When a vacuum-separated Hf0.5Zr0.5O2 (001) slab containing 6 cation layers and constructed from the monoclinic structure (space group P21/c) (alternating Hf/Zr layers, coverage of 1 HCl per 27 Å² surface cell on each side) is calculated with r²SCAN+rVV10 (remark: the same calculation in HSE06 missed its lab check; sensitive to the arrangement of H; the k-mesh can miss a band edge), the ionization energy from the bulk VBM at the surface with the higher vacuum level is 8.13 eV and the bulk-referenced IP of the surface with the lower vacuum energy is 7.45 eV.

When a free-standing (001) film of 6 cation layers cut from polar orthorhombic (Pca21) HfO2 (polar axis c, with 1 NH3 taken up on each face per 26 Å² cell, faces named by its polarization as cut) is calculated with HSE06 on r²SCAN+rVV10 geometries (remark: not checked against measurements; the film left that phase as it relaxed, and what it became depends on the search; sensitive to the arrangement of H; the k-mesh can miss a band edge), the ionisation energy of the positively polarised face is 6.08 eV, the VBM depth below the vacuum level of the negative polar face is 6.08 eV, the EA (positive polar face) is 1.06 eV, the electron affinity E_vac − E_C on the side with negative bound polarization charge is 1.06 eV and the calculated energy gap (counting any surface states) is 5.0 eV.

When a free-standing (100) film of 6 cation layers cut from monoclinic (P21/c) ZrO2 (with 1 × (O replaced by 2 F) on each face per 28 Å² cell) is calculated with one-shot HSE06 on r²SCAN+rVV10 orbitals and geometries (remark: this method missed its lab check; the k-mesh can miss a band edge), the ionisation potential from the bulk valence band maximum averaged over the two faces is 9.70 eV.